DFT results

Formula; Symmetry; Functional; Result
Na₆O₈S₂; No. 156; r2SCAN meta-GGA; computed band gap 3.45 eV
Li-La-Eu-Cd compound LiLaEuCd; No. 216; r2SCAN meta-GGA; volume 30.4 Å³ per atom
InGaTe2; P63mc; r2SCAN meta-GGA; computed least direct gap 0.78 eV
Cu₂BaGeO₄; No. 23; HSE06 hybrid DFT; magnetic moment 0.00 μB per atom